monoclinic Hf2TaSe6 [#12], two-dimensional (2D) nanosheet, 2-layer-thick film; DFT-LDA; density of states within about 0.2 eV of the Fermi energy: 0.330 states/eV per atom
trigonal NiAgCu4 [#164], (10-10) surface plane, d_slab = 9.0 Å; HISS; density of states within about 0.2 eV of the Fermi energy: 0.219 states/eV per atom; spin polarization around the Fermi energy: -3.36 %; largest local magnetic moment (spin contribution): 0.976 Bohr magnetons